First-principles data

Q: What does r2SCAN+rVV10 give for Ge4Se3Te in Pm (-3% biaxial strain in the (001) plane)?
A: The E(ε) − E(0) is 14.70 meV atom⁻¹ and the mean biaxial stress (tension positive) is -3.289 GPa.

Task: estimate the PBEsol result for Pb4SnS4Te in R3m (+1.5% uniaxial strain along [010]).
Answer: E(ε) − E(0) 1.151 meV atom⁻¹ and uniaxial tensile stress (negative in compression) 0.913 GPa

Q: What does rev-vdW-DF2 give for h-BN (+1.12% shear strain between [11-20] and [1-100])?
A: The E(ε) − E(0) is 1.196 meV atom⁻¹ and the τ_shear is 3.830 GPa.

Task: estimate the rigid-ion Morse (force field) result for GeSiO4 in Cmmm (+1.5% biaxial strain in the (001) plane).
Answer: E(ε) − E(0) 5.508 meV atom⁻¹ and mean biaxial stress (tension positive) 6.369 GPa

Q: What does PET-OMat-S (machine-learned potential) give for paraelectric LiNbO3 in R-3c (+1.5% biaxial strain in the (0001) plane)?
A: The E(ε) − E(0) is 3.735 meV atom⁻¹ and the mean biaxial stress (tension positive) is 3.529 GPa.

Task: estimate the PBEsol result for Sn5SiGe6 in P3m1 (+1% biaxial strain in the (11-20) plane) (remark: doubtful).
Answer: E(ε) − E(0) 1.235 meV atom⁻¹

Task: estimate the SevenNet-0 (machine-learned potential) result for Ta3Mo3N4 in P4mm (+1% uniaxial strain along [110]).
Answer: E(ε) − E(0) 1.285 meV atom⁻¹ and uniaxial tensile stress (negative in compression) 3.465 GPa

Q: What does PBEsol give for MgZn2O3 in Imm2 (+2.4% uniaxial strain along [001], other dimensions held)?
A: The E(ε) − E(0) is 3.074 meV atom⁻¹ and the uniaxial tensile stress (negative in compression) is 3.765 GPa.